Computed values

Task: estimate the hybrid DFT (HSE06) result for the MgLaPd₂Zn (100) surface [I-4m2, No. 119] (8.0-Å-thick slab) (remark: doubtful).
Answer: density of states N(E) averaged over approximately EF ± 0.2 eV 0.426 states/eV per atom

Task: estimate the DFT (r2SCAN) result for the L10 VPt (110) surface (9.4-Å-thick slab).
Answer: density of states N(E) averaged over approximately EF ± 0.2 eV 1.027 states/eV per atom

Task: estimate the DFT (r2SCAN) result for Au₃Sn₂Sb₂ [C2/m, No. 12].
Answer: density of states N(E) averaged over approximately EF ± 0.2 eV 0.400 states/eV per atom

Task: estimate the DFT-LDA result for the (101) surface of CaNi4Sn2 [I4/mcm] (10.9 Å film).
Answer: density of states N(E) averaged over approximately EF ± 0.2 eV 0.720 states/eV per atom

Task: estimate the hybrid DFT (HSE06) result for the (100) surface of VO [P4/nmm] (12.6 Å film).
Answer: density of states N(E) averaged over approximately EF ± 0.2 eV 0.216 states/eV per atom

Q: What does DFT (PBEsol) give for the NbMo₂Pt (110) surface [Ama2, No. 40] (10.2-Å-thick slab)?
A: The density of states N(E) averaged over approximately EF ± 0.2 eV is 0.977 states/eV per atom.

Q: What does DFT (PBEsol) give for the CoNiCu₃ (11-20) surface [R3m, No. 160] (7.4-Å-thick slab)?
A: The density of states N(E) averaged over approximately EF ± 0.2 eV is 0.868 states/eV per atom, the spin polarization around the Fermi energy is -50.73 % and the highest spin moment of any atom is 1.786 μ_B.

Q: What does DFT (PBEsol) give for the (001) surface of Ti2NbSn [Cmcm] (4.7 Å film) (remark: doubtful: the cells may differ in a second way, such as a distortion that only some of them made, so their differences needn't come from the stated change)?
A: The density of states N(E) averaged over approximately EF ± 0.2 eV is 1.218 states/eV per atom.

Task: estimate the DFT (r2SCAN) result for the (11-20) surface of Ir2Co3Ag [P3m1] (6.6 Å film).
Answer: density of states N(E) averaged over approximately EF ± 0.2 eV 0.691 states/eV per atom, spin polarization around the Fermi energy -35.59 % and highest spin moment of any atom 2.199 μ_B

Q: What does r2SCAN+rVV10 give for Sc₄ZnC₂Bi [P-6m2, No. 187]?
A: The density of states N(E) averaged over approximately EF ± 0.2 eV is 0.554 states/eV per atom.

Q: What does DFT (PBEsol) give for a (100) film of MgLa2Ga2 (about 8 Å thick (on the ordered crystal's own axes))?
A: The density of states N(E) averaged over approximately EF ± 0.2 eV is 0.901 states/eV per atom.

Q: What does DFT (PBEsol) give for the Sc₃Ru₂NiSn₃ (10-10) surface [P-62m, No. 189] (6.4-Å-thick slab)?
A: The density of states N(E) averaged over approximately EF ± 0.2 eV is 0.934 states/eV per atom.

Task: estimate the DFT (PBEsol) result for Ba3In2As4 [C2/m].
Answer: density of states N(E) averaged over approximately EF ± 0.2 eV 0.066 states/eV per atom, GH 16.66 GPa, isotropic Young's modulus in the Voigt–Reuss–Hill (VRH) scheme 42.75 GPa, VRH Poisson's ratio 0.283, polycrystalline longitudinal sound velocity 3.099 km s⁻¹ and speed of sound (shear waves, polycrystal) 1.706 km s⁻¹

Q: What does SG4 give for the BaRhPtIn₂ (100) surface [P4/nmm, No. 129] (9.3-Å-thick slab)?
A: The density of states N(E) averaged over approximately EF ± 0.2 eV is 0.440 states/eV per atom.

Task: estimate the HSE03 result for Ag₂H₂F₅ [Immm, No. 71].
Answer: density of states N(E) averaged over approximately EF ± 0.2 eV 0.375 states/eV per atom

Q: What does DFT (PBEsol) give for a (100) slab of La₃Ir (~11 Å thick, outermost La replaced by Pr)?
A: The density of states N(E) averaged over approximately EF ± 0.2 eV is 1.796 states/eV per atom, the spin polarization around the Fermi energy is 29.22 % and the highest spin moment of any atom is 2.215 μ_B.

Q: What does HISS give for Ba₃MgAg₂ [P4/mmm, No. 123]?
A: The density of states N(E) averaged over approximately EF ± 0.2 eV is 0.886 states/eV per atom.

Q: What does DFT-LDA give for the Ag₃InSn₂ (010) surface [Cmcm, No. 63] (12.8-Å-thick slab) (remark: doubtful)?
A: The density of states N(E) averaged over approximately EF ± 0.2 eV is 0.359 states/eV per atom.

Q: What does DFT (PBEsol) give for the Mg₂GaAl₂ (001) surface [P2/m, No. 10] (13.8-Å-thick slab)?
A: The density of states N(E) averaged over approximately EF ± 0.2 eV is 0.540 states/eV per atom.

Q: What does vdW-DF give for the Hf₅VRu₄ (101) surface [P4/mmm, No. 123] (12.6-Å-thick slab) (remark: not the ground state; doubtful)?
A: The density of states N(E) averaged over approximately EF ± 0.2 eV is 0.638 states/eV per atom.

Q: What does hybrid DFT (HSE06) give for the CaAu₄Ag₂ (101) surface [I4/mmm, No. 139] (4.3-Å-thick slab)?
A: The density of states N(E) averaged over approximately EF ± 0.2 eV is 0.310 states/eV per atom.

Task: estimate the DFT (r2SCAN) result for the (100) surface of HfAu5 [Cmmm] (13.0 Å film) (remark: doubtful).
Answer: density of states N(E) averaged over approximately EF ± 0.2 eV 0.432 states/eV per atom

Q: What does BEEF-vdW give for a (10-10) slab of CoSn (~10 Å thick, outermost Sn replaced by Si)?
A: The density of states N(E) averaged over approximately EF ± 0.2 eV is 0.935 states/eV per atom, the spin polarization around the Fermi energy is -43.88 % and the highest spin moment of any atom is 0.544 μ_B.

Q: What does hybrid DFT (HSE06) give for Ca₂PdAu [Fm-3m, No. 225]?
A: The density of states N(E) averaged over approximately EF ± 0.2 eV is 0.342 states/eV per atom and the mean carrier speed at the Fermi energy is 8.814 10⁵ m/s.

Q: What does DFT-LDA give for the Rh₅Zn (101) surface [P4/mmm, No. 123] (10.5-Å-thick slab)?
A: The density of states N(E) averaged over approximately EF ± 0.2 eV is 1.404 states/eV per atom.

Task: estimate the DFT-LDA result for an isolated sheet of TaMoS₃Te [P2/m, No. 10] (thickness of 3 layers).
Answer: density of states N(E) averaged over approximately EF ± 0.2 eV 0.522 states/eV per atom

Q: What does hybrid DFT (HSE06) give for the YPt₂Al (11-20) surface [R-3m, No. 166] (8.7-Å-thick slab)?
A: The density of states N(E) averaged over approximately EF ± 0.2 eV is 0.463 states/eV per atom.

Q: What does DFT (PBEsol) give for Hf₅Zr₂N₂ [C2/m, No. 12]?
A: The density of states N(E) averaged over approximately EF ± 0.2 eV is 0.882 states/eV per atom, the GH is 62.11 GPa, the isotropic Young's modulus in the Voigt–Reuss–Hill (VRH) scheme is 163.0 GPa, the VRH Poisson's ratio is 0.312, the polycrystalline longitudinal sound velocity is 4.440 km s⁻¹ and the speed of sound (shear waves, polycrystal) is 2.321 km s⁻¹.

Task: estimate the DFT (PBEsol) result for Zr3Se4 [C2/m].
Answer: density of states N(E) averaged over approximately EF ± 0.2 eV 0.578 states/eV per atom, GH 33.33 GPa, isotropic Young's modulus in the Voigt–Reuss–Hill (VRH) scheme 87.95 GPa, VRH Poisson's ratio 0.319, polycrystalline longitudinal sound velocity 4.435 km s⁻¹ and speed of sound (shear waves, polycrystal) 2.285 km s⁻¹

Task: estimate the r2SCAN+D3(BJ) result for an isolated sheet of TaW₂S₃Se₃ [Cm, No. 8] (thickness of 3 layers).
Answer: density of states N(E) averaged over approximately EF ± 0.2 eV 0.314 states/eV per atom

Q: What does DFT (r2SCAN) give for the (11-20) surface of YGa3Al2 [P-3m1] (9.0 Å film) (remark: doubtful)?
A: The density of states N(E) averaged over approximately EF ± 0.2 eV is 0.595 states/eV per atom.

Task: estimate the HSEsol result for Au3Zn [P-6m2].
Answer: density of states N(E) averaged over approximately EF ± 0.2 eV 0.279 states/eV per atom and mean carrier speed at the Fermi energy 10.97 10⁵ m/s